First-principles data

Within r2SCAN + SOC + Boltzmann transport with a constant relaxation time, Ga2Mg (P63/mmc) (r2SCAN-relaxed structure) (remark: the same calculation in r2SCAN missed its lab check on Hall coefficients for a constant mean free path) is found to have a weak-field ordinary Hall coefficient at 295 K with the magnetic field along the a axis of -2.92 ×10⁻¹⁰ m³/C, an ordinary Hall coefficient R0 in the low-field limit (T = 295 K, H ∥ c, negative for electrons) of -1.74 ×10⁻¹⁰ m³/C and an ordinary ⟨RH⟩ (295 K, B → 0, orientation average) of -2.53 ×10⁻¹⁰ m³/C.

the gas-phase dissociative ionization e⁻ + Ru(cod) → Ru⁺ + cod + 2 e⁻ (cod: 1,5-cyclooctadiene) was studied in B2GP-PLYP-D3(BJ)//ωB97X-D3(BJ) (remark: not checked against measurements; an atom's spin-orbit lowering may be too small), where its minimum energy thermochemically required for the reaction at 0 K equals 10.58 eV.